DFT results

Crystal  Symmetry  System  experiment  Theory  Remark  Result
TiAl  I41/amd  -  -  DFT (LDA)  -  average Fermi velocity 2.888 10⁵ m/s
NaPF6  Fm-3m  +4.5% biaxial strain in the (001) plane  -  DFT-PBEsol  without LO-TO splitting  highest Γ-point phonon frequency 805 1/cm
AlB2-type niobium diboride  P6/mmm  -1% biaxial strain parallel to (11-20)  -  DFT-PBEsol  -  D(E) averaged from about 0.2 eV below to about 0.2 eV above EF 0.327 states/eV per atom; average Fermi velocity 8.369 10⁵ m/s; orientationally averaged unscreened plasma frequency 8.595 eV; orientationally averaged ρλ figure of merit 6.069 10⁻¹⁶ Ω m²; E_strain 3.828 meV per atom; mean in-plane stress (negative in compression) -6.875 GPa
alpha-elemental tin  Fd-3m  at 2 GPa  Sn (cubic (FCC lattice), Fd-3m) at ambient pressure: a = 6.491 Å; Sn (α (gray), Fd-3m) at ambient pressure: density = 5.77 g/cm³ (293 K)  DFT-PBEsol  -  unit cell dimension a 6.448 Å; ρ_calc 5.881 g/cm3; average nearest-neighbor distance 2.792 Å; minimum first-shell coordination distance d_min of Sn 2.792 Å; d_max from Sn to its first coordination shell 2.792 Å; volume change -4.216 %
K2NiF4-type dibarium stannate  -  -  -  DFT-PBEsol  -  reciprocal of the direction-averaged inverse hole effective mass 1.698 m₀
rock-salt LiCl  Fm-3m  -  bulk modulus = 31.8 GPa (single crystal, 295 K, single-crystal elastic constants)  DFT-PBE  -  bulk modulus 32 GPa
tetragonal palladium monoselenide  P4_2/mmc  -  -  DFT-PBEsol  -  ΘD (elastic) 150.0 K
trigonal YScAlN3  P3m1  -  -  DFT-PBEsol  -  bulk modulus 203 GPa